Computed values

1. cubic silicon tetrachloride in #217, at 1 GPa: PBEsol+D3(BJ) electron effective mass m* 0.83 m_0
2. Cu2ZnSiS2Se2 in Fmm2, at 8 GPa: GGA-PBEsol calculated E_gap 1.1 eV